Simulation summary

Compound & Symmetry & Case & Functional & Remark & Isotropic hyperfine coupling constant for ⁹Be [MHz] & ⁹Be anisotropic hyperfine parameter b (A∥ = a + 2b) [MHz] & Quadrupole interaction constant eQV_zz/h for ⁹Be [MHz] & net spin within the atom's Voronoi cell [electrons] \\
\hline
4H-SiC & P63mc & Be on Si's site next to Ga on Si's site, 4H polytype, charge 0, spin 1/2, on the hexagonal site of Si and the hexagonal site of Si, about C1 symmetry, nucleus: Be with 3 C at 1.78 to 1.89 Å, part of the defect, 1.89 Å from the atom with the most spin & r²SCAN on HSE06 geometries & not fully relaxed; probably depends on the cell's size & 1.33 & -0.72 & 1.23 & 0.023 \\
wurtzite gallium mononitride & - & beryllium-vacancy pair (Be(Ga)–V(Ga)), charge -1, spin 3/2, about C1 symmetry, nucleus: Be with 4 N at 1.76 to 1.82 Å, part of the defect, 1.76 Å from the atom with the most spin & PBEsol on HSE06 geometries & - & 1.23 & -0.34 & -0.17 & -0.001 \\
wurtzite aluminium nitride & - & beryllium-zinc pair (Be(Al)–Zn(Al)), charge +1, spin 3/2, about Cs symmetry, nucleus: Be with 3 N at 1.69 to 1.77 Å, part of the defect, 2.56 Å from the atom with the most spin & PBEsol on HSE06 geometries & a lower, rearranged state exists; a state with opposed spins is lower; the ground state is unsure; not a gapped ground state in this method & 0.30 & 0.28 & 1.88 & 0.019 \\